orthorhombic Sb$_3$AsS$_6$ (#26), Ge substituting for As (Ge$_{As}$) / the study of a defect (r2SCAN+rVV10, along one configuration coordinate) / HR factor of the defect: 111.6 / acceptor-related photoluminescence bandwidth (room temperature): 0.487 eV
orthorhombic germanium monosulfide, Ga substituting for Ge (Ga$_{Ge}$) / the study of a defect (r2SCAN+rVV10, along one configuration coordinate) / HR factor of the defect: 9.8 / acceptor-related photoluminescence bandwidth (room temperature): 0.30 eV
triclinic Ag$_2$CuAsO$_4$ (#1), Pd substituting for Ag (Pd$_{Ag}$) / the study of a defect (r2SCAN, along one configuration coordinate) / HR factor of the defect: 5.0 / acceptor-related photoluminescence bandwidth (room temperature): 0.27 eV
pyrochlore scandium disilicate, B substituting for Si (B$_{Si}$) / the study of a defect (r2SCAN, along one configuration coordinate) / HR factor of the defect: 15.7 / acceptor-related photoluminescence bandwidth (room temperature): 0.728 eV
tetragonal SrO$_2$ (strontium peroxide) (#139), N substituting for O (N$_{O}$) / the study of a defect (r2SCAN, along one configuration coordinate) / HR factor of the defect: 15.6 / acceptor-related photoluminescence bandwidth (room temperature): 0.822 eV
orthorhombic Ba$_2$In$_2$O$_5$ (barium indate) (#46), N substituting for O (N$_{O}$) / the study of a defect (r2SCAN+rVV10, along one configuration coordinate) / HR factor of the defect: 18.0 / acceptor-related photoluminescence bandwidth (room temperature): 0.51 eV
orthorhombic Te$_2$SeO$_7$ (#31), Sb substituting for Te (Sb$_{Te}$) / the study of a defect (r2SCAN+rVV10, along one configuration coordinate) / HR factor of the defect: 17.9 / acceptor-related photoluminescence bandwidth (room temperature): 0.682 eV
monoclinic NbS$_2$Br$_2$ (#12), Zr substituting for Nb (Zr$_{Nb}$) / the study of a defect (r2SCAN+rVV10, along one configuration coordinate) / HR factor of the defect: 9.3 / acceptor-related photoluminescence bandwidth (room temperature): 0.30 eV